Calculated properties

| crystal | space group | method | L* | color coordinate a* | CIELAB b* | C* (CIELAB color) |
|---|---|---|---|---|---|---|
| Hf3NiRh2Al3 | P-62m | r2SCAN | 78 | -4 | 0.00 | 4 |